* B-type Lu2O3: PW91 ΔE relative to Ia-3 43.11 meV per atom
* LaFeSc2O6 (I-42m, #121): PBE+U (remark: not the ground state) net magnetization 0.50 Bohr magnetons per atom
* NbC (F-43m): SevenNet-0 (machine-learned potential) aggregate compressional wave velocity VP 6.548 km/s, polycrystalline transverse sound velocity 2.545 km/s, elastic-constant Debye temperature TD 353.3 K [experiment: NbC (Fm-3m): Debye temperature 742 K (from elastic constants, per gram-atom basis, average or preferred value)]
* CoNi2Si6 (P-3m1), -0.5% biaxial strain in the (0001) plane: PET-OMat-S (machine-learned potential) strain energy 0.458 meV per atom, ⟨σ∥⟩ (tension positive) -1.146 GPa
* TiSn3S8 (R-3m, #166): MACE-MPA-0 (machine-learned potential) (remark: without LO-TO splitting) highest-frequency Γ mode without LO–TO splitting 320 cm⁻¹
* RhCo (R-3m, #166): DFT (PBE) cell volume per atom 12.7 Å3/atom
* MnGaTe2I (P2/m, #10): DFT (r2SCAN) crystal density 5.319 g cm⁻³, mean nearest-neighbor separation 2.790 Å, unit-cell parameter a 4.543 Å, b-axis lattice constant 8.005 Å, lattice parameter c 8.807 Å, β angle of the conventional unit cell 98.87 deg
* Mg2Hg3Zn3S8 (P3m1, #156), (0001)-plane biaxial strain: -1%: DFT (PBE) unit-cell parameter a 3.992 Å, lattice parameter c 26.75 Å, crystal density 4.960 g cm⁻³, mean nearest-neighbor separation 2.432 Å, minimum distance from Zn to its nearest neighbors 2.348 Å, longest Zn bond length in the first coordination shell 2.423 Å
* Cs2SeBr6 (Fm-3m, #225): PET-OMat-S (machine-learned potential) cell volume per atom 38.6 Å3/atom
* Al3P2As (P3m1, #156): PET-OMAD-S (machine-learned potential) shear modulus (VRH average) 39.86 GPa, VRH-averaged elastic modulus E 102.2 GPa, C11 140.2 GPa, C12 52.63 GPa, C13 42.37 GPa, C33 147.5 GPa
* Ru3AuAlB7 (Pm, #6), (001)-plane biaxial strain: -2%: PET-MAD-S 1.6 (machine-learned potential) cell volume per atom 10.3 Å3/atom
* Sn2SSe2Te (P3m1, #156): DFT (LDA) cell volume per atom 24.8 Å3/atom